Computed values

* amorphous mixed oxide of indium, gallium and zinc in the atomic proportions 4:1:1, O atom (neighbours Ga at 1.83 Å (which has 4 O), Zn at 2.02 Å (4 O), In at 2.09 Å (5 O); 2.58 Å from the defect) at an O vacancy (charge +2; the missing O was bonded to 2 In, 1 Ga and 1 Zn; nearest metals Zn at 2.2 Å, Ga at 2.3 Å, In at 2.5 Å, In at 2.5 Å and Ga at 3.2 Å), broadening = 1 eV, energy calibrated to expt. ZnO peak: LAK with a full core hole on r2SCAN geometries (remark: such values missed their lab check; a learned potential made the glass; includes a lasting rearrangement of the glass) O K-edge absorption onset at a cross section of 0.25 Mb 531.79 eV, E_centroid (O K-edge XAS, 528–548 eV) 538.17 eV, position of the 1st of 2 absorption peaks at the O K edge 537.1 eV, O K-edge absorption peak energy (2nd of 2 peaks) 546.3 eV
* rutile GeO2 in P42/mnm, No. 136, Sb atom occupying a Ge lattice site paired with a Si atom occupying a Ge lattice site (Sb_Ge–Si_Ge), charge +1, C2v symmetry, atom: the defect's Si, with 6 O as neighbours: PBEsol at r2SCAN's lattice highest single-atom vibrational wavenumber with all other atoms frozen 590 cm^-1
* zinc-blende AlSb, Ni atom occupying an Al lattice site (Ni_Al): DFT-HSE06 (remark: may be too deep; unreliable, as a larger cell changes the relaxation energy greatly; this method missed its lab check on levels) lattice reorganization energy λ (h⁺ capture, initial q = -2) 0.13 eV
* (SH + H)/Ge(100)-(2×1) with one pair on every dimer and all pairs oriented alike along the row, band of the Ge-H stretch of GeH bonded to three Ge (4 modes per cell) at the reacting site before the step S-H* + HfCl4 → S-HfCl3* + HCl, in-plane cell area of 1.3 nm²: rev-vdW-DF2 intensity-weighted band center in the harmonic approximation 1977 cm^-1
* clean tantalum (110) surface, ordered monolayer of the sulfonic acid C18H38O3S (R-SO3H → RSO3* + ½ H2, R = octadecyl), Γ = 5.21 molecules nm⁻², 2/cell: r2SCAN+rVV10 on rev-vdW-DF2 geometries (remark: not checked against measurements) energy change per molecule on reaction of the gas with the uncoated surface (negative if energy is released) -4.15 eV, WF of the uncoated surface 5.00 eV
* TaC in Fm-3m, No. 225, isolated 1.74 nm thick (110) slab, 11-layer slab at 300 K, current in the [001] direction: PBEsol + non-self-consistent spin-orbit coupling on rescaled r2SCAN geometries (remark: not checked against measurements) ballistic conductance per unit width G/W 17.6 G₀/nm, area-normalized ballistic conductance 0.788 ×10¹⁵ S/m², ballistic conductance per unit area relative to bulk 0.831, conductivity relative to bulk at the same constant relaxation time 0.620
* Si(100)-(2×1), with one F on each dimer atom, etch step (*Si)GeF3 → *SiF + GeF2(g) (GeF2 leaving; once the site has reacted with 2 F2; Ge in place of the reacting Si atom), 1.18 nm² cell: transition-state theory on ωB97M-V//r2SCAN+rVV10 with a CCSD(T) cluster correction (remark: r2SCAN+rVV10 missed its lab check on barriers) log10(k/s⁻¹) for barrier crossing at 25 °C -9.5, log10(k/s⁻¹) for barrier crossing at 250 °C 0.2, log10(k/s⁻¹) for barrier crossing at 600 °C 5.4
* Q³ α-cristobalite SiO2(101) surface (4.9 SiOH nm⁻²), band of the Si-O stretch of OH bonded to Hf and Si (one mode per cell) at the reacting site after the step O-H* + Hf(OEt)4 → O-Hf(OEt)3* + EtOH, in-plane cell area of 1.6 nm²: rev-vdW-DF2 (remark: not checked against measurements; the product may have lower forms) surface-normal component of the infrared intensity per cell 63 km/mol
* the reaction Ru(cymene)(chd)* → Ru(cyclo[C(CH(CH3)2)CHCHC(CH2)CHCH])(chd)* + H* on Ru(0001) precovered with 5.7 CO per nm², 1.59 nm² cell, chd: 1,3-cyclohexadiene, cymene: p-cymene: rev-vdW-DF2 C–H distance in the transition state, breaking bond 1.44 Å, magnitude of the imaginary frequency at the transition state in the rigid-slab approximation 841 cm^-1, q_ads(TS), net Bader charge 0.18 e, ZPE correction to Ea,fwd -0.14 eV
* perovskite SrHfO3 supercell of 8 formula units with 2 Hf replaced by In and 1 O removed, most stable configuration found, fully relaxed, Pm symmetry, pseudocubic a ≤ b ≤ c, clamped single-domain values at 0 K: r2SCAN+rVV10 with PBEsol's Born charges and ε∞ (remark: this method missed its lab check) smallest eigenvalue of the static dielectric tensor 20.9, intermediate principal static dielectric constant 24.5, maximum static dielectric eigenvalue ε_max 25.3
* gaseous InEtCl, name: chloro(ethyl)indium: binary-encounter-Bethe (BEB) theory on Hartree-Fock orbitals with an ωB97M-V threshold (remark: this method missed its lab check) peak value of the total electron ionisation cross-section Q_ion 13.0 Å²
* amorphous mixed oxide of indium, gallium and zinc in the atomic proportions 1:1:4, O atom (bonded to 1 In, 1 Ga and 1 Zn; 3.26 Å from the defect) at an O vacancy (charge 0; the missing O was bonded to 2 In and 2 Zn; nearest metals In at 1.5 Å, Zn at 1.8 Å, Zn at 2.2 Å, Ga at 3.0 Å and In at 3.1 Å): DFT-r2SCAN (remark: not checked against measurements; a learned potential made the glass; with the core hole its sign may differ) O 1s binding energy shift in the initial-state approximation, relative to the O mean in the pristine film 0.20 eV, O 1s BE shift (initial state only, same atom, defective minus pristine) 0.56 eV
* amorphous indium gallium zinc oxide (In:Ga:Zn = 2:1:2 in atomic ratio) with interstitial oxygen, at a site where it rests at charge 0 as a peroxide ion, with O bonded to Ga at 1.93 Å, In at 2.32 Å, In at 2.50 Å, and O bonded to Ga at 1.99 Å, Zn at 2.05 Å: HSE06 (relaxed in HSE06) (remark: a learned potential made the glass; not checked against measurements, and a related check on crystals missed; one site in one model; includes a lasting rearrangement of the glass) trap depth Ec − Et (-1/0) 0.39 eV
* MgCp2 adsorbed on Si0.5Ge0.5(100), with OH on each dimer's Si and H on its Ge, on alternate sides of the row, coverage 0.82 per nm², intact: r2SCAN+rVV10 (remark: one random arrangement of the alloy) total Bader charge summed over the adsorbate atoms, net of nuclear charge 0.05 e, change in vacuum level on adsorption 0.31 eV
* hydroxylated m-HfO2(-111) slab with 2.3 singly coordinated and 2.3 bridge-bonded OH groups per nm² of surface, C atom (in C8H19HfO3; bonded to O and 3 C; one of 2 alike) of the adsorbed product of the step O-Hf(OtBu)3* + H2O → O-Hf(OH)(OtBu)2* + tBuOH (earlier: Hf(OtBu)4 binds at O-H and loses OtBu as tBuOH), at a coverage of 0.76/nm²: r2SCAN ΔSCF on r2SCAN+rVV10 geometries (remark: its lab check passed, but had no case like this; the product may have lower forms) C 1s binding energy (referenced to the vacuum level of the adsorbate-free surface, calibrated to one measured line) 291.94 eV
* a-SiC:H (42 at.% H, Si40C44H60), reaction Si-H + HBr → Si-Br + H2 of one molecule with one Si-H bond, one site selected for low TS energy, d(Si–H) = 1.5 Å, attacked Si with 1 H and 3 C neighbors, leaving H with 1 Si: rev-vdW-DF2 on r2SCAN+rVV10 geometries (remark: not checked against measurements; the glass is a bond-switching model) E(pre-reaction complex) − E(empty glass) − E(free molecule) -0.27 eV
* Cu in Fm-3m, No. 225, randomly distributed Co_Cu substitutional defects, 12.0 per 100 host sites, ferromagnetic initial configuration, static lattice, directionally averaged: LDA + Kubo-Greenwood on PBEsol geometries (remark: functionals differ widely on it; from only two cells) residual electrical resistivity of the up-spin subband alone (initial moments taken as spin up) 14 micro-ohm cm, spin-down residual resistivity (spin antiparallel to the initial moments) 220 micro-ohm cm
* a free-standing (201) film of 8 cation layers cut from antipolar orthorhombic (Pbca) ZrO2, indexed on a 10.1 × 5.3 × 5.1 Å cell, with 6 H2O taken up on each face per 75 Å² cell: r2SCAN+rVV10 (remark: not checked against measurements; some molecules are loosely bound and turn easily; sensitive to the arrangement of H) abs. face-to-face vacuum-level offset 0.00 eV, ΔIP vs. bare film (bulk VBM reference, mean of both surfaces) 0.71 eV
* CHCCCO_ads on iridium (100): optB88-vdW//rev-vdW-DF2 (remark: the same calculation in rev-vdW-DF2 missed its lab check) formation energy w.r.t. CH4(g) + H2O(g) + H2(g) 4.98 eV
* gaseous TaH2, name: tantalum dihydride: binary-encounter-Bethe (BEB) theory on G0W0 levels//ωB97X-D3(BJ) (remark: not checked against measurements; a ground state's spin is unsure) total ionisation cross section σ_ion for 8 eV electrons 0.123 Å², total ionisation cross section σ_ion for 10 eV electrons 0.856 Å², total ionisation cross section σ_ion for 12 eV electrons 1.83 Å², total ionisation cross section σ_ion for 15 eV electrons 3.45 Å², total ionisation cross section σ_ion for 20 eV electrons 5.35 Å², total ionisation cross section σ_ion for 30 eV electrons 7.18 Å²
* gas-phase N2H4 activation by IrCl3 through oxidative addition to yield Ir(NH2)2Cl3: ωB97M-V//ωB97X-D3(BJ) (remark: this method missed its lab check on activation energies; strong spin-orbit coupling is left out) enthalpy barrier at 298 K with respect to the free reactants on the triplet potential energy surface -35.8 kJ mol⁻¹
* wurtzite GaN, As atom occupying a N lattice site paired with a Mg atom occupying a Ga lattice site (As_N–Mg_Ga), ground-state configuration in each charge state: DFT-HSE06 (remark: the pair may not be bound; not checked against measurements) lowest principal elastic dipole moment at charge -1 and EF = Ev (positive sign: defect expands the lattice) 22.6 eV, intermediate principal component of the defect elastic dipole in charge state -1, Fermi energy at the valence-band maximum, positive for a defect that expands the host 24.4 eV, largest elastic dipole eigenvalue at charge -1, Fermi energy at the valence-band maximum (positive if the lattice expands) 24.4 eV
* HfSiO4 in I41/amd, Al on Si's site next to F on O's site, charge -1, spin 1/2, about Cs symmetry, nucleus: Al with 3 O at 1.70 Å and 1 F at 1.74 Å, part of the defect, 3.84 Å from the atom with the most spin: DFT-HSE06 (remark: this charge is never the stable one; the isotropic part lacks core polarization) a_iso(²⁷Al) 0.01 MHz, b(²⁷Al) = (A∥ − A_iso)/2 0.25 MHz
* CH3CH2I* dissociation to CH3CHI* + H* on Cl/Rh(111) with 6.0 Cl atoms/nm², in-plane cell area 1.01 nm²: RPBE//rev-vdW-DF2 (remark: not checked against measurements) reaction energy with each species adsorbed separately 0.85 eV
* bare β-Si3N4 (0001) surface, surface Si atom (bonded to 3 N, and to N of the adsorbate; 0.3 Å below the adsorbate-free surface's top heavy atom) beside intact adsorbed N2H4, at a coverage of 0.67/nm²: r2SCAN on r2SCAN+rVV10 geometries (remark: the surface is metastable, as it has a lower form) ground-state QTAIM charge of Si 3.04 e, Bader charge of Si with the core hole (hole charge included) 2.95 e
* a bilayer of GaSe-type GaInTe2 (Te-Ga-In-Te from the bottom) in AbbA CbbC stacking, sites lettered from the bottom, anions in capitals: DFT (LDA) (remark: not checked against measurements) calculated VBM–CBM gap 0.78 eV
* amorphous Ta2O5 with 4.7 OH per nm², reaction O-Ta(NMe2)4* + H2O → O-Ta(NMe2)3(OH)* + HNMe2 (co-reactant's ligand exchange; following O-H* + Ta(NMe2)5 → O-Ta(NMe2)4* + HNMe2; the grafted Ta is bonded to one O and one OH of the surface), 1.27 nm² cell: r2SCAN+rVV10 (remark: one patch of a glass that a learned potential made) ΔE_ZPE of the intrinsic activation barrier (adsorbed state → TS) -0.05 eV, ΔZPE of the transition state relative to the separated reactants 0.05 eV, zero-point correction to E_ads before reaction 0.10 eV, ΔZPE of reaction (separated reactants → separated products) 0.03 eV
* amorphous Ga-Zn oxide (Ga:Zn = 5:1), O atom (bonded to 3 Ga at 1.83 to 1.94 Å), defect-free, quenched sample 5: DFT-r2SCAN (remark: such values missed their lab check; a learned potential made the glass) ¹⁷O quadrupole coupling constant (C_Q) 5.03 MHz, quadrupolar asymmetry 0.35
* heavily doped InSb (F-43m) with 3.12% substitution of In by Ca ([Ca] = 4.5×10²⁰ cm⁻³), periodically arranged neutral impurities, cell dimensions from r2SCAN+rVV10 for the undoped crystal, no spin-orbit interaction: HSE06 on r2SCAN geometries (remark: this method missed its lab check) calculated energy gap change due to doping, between the band edges of host character 0.070 eV
* wurtzite ZnO in P63mc, N on O's site next to interstitial Li, charge +1, spin 1/2, about Cs symmetry, nucleus: N with 4 Zn at 1.96 to 2.18 Å, part of the defect and with the most spin: DFT-HSE06 smallest-magnitude principal value of the ¹⁴N hyperfine tensor -11.6 MHz, intermediate-magnitude principal value of the ¹⁴N hyperfine tensor -11.6 MHz, ¹⁴N HFC tensor principal value of greatest magnitude 88.3 MHz, core-polarization correction to the ¹⁴N Fermi-contact hyperfine coupling -33.9 MHz
* MoS2 in P63/mmc, No. 194, 2H, (10-10)[-12-10] shear, all other stress components relaxed: r2SCAN+rVV10 (remark: past the first instability in r2SCAN+rVV10) min. Mo-S distance at max. stress (neighbors defined at zero strain) 2.33 Å, d_max(Mo–S) at peak stress over pairs that are neighbors at zero strain 2.48 Å
* S on N's site near the interface of Al2O3 on GaN(0001), 4.1 Å into the GaN from interface 1, the Ga face, (0001), of GaN against Al2O3: TASK (remark: one site in one model; shallow levels aren't counted) charge state with the lowest formation energy at every Fermi level in the GaN gap 1 e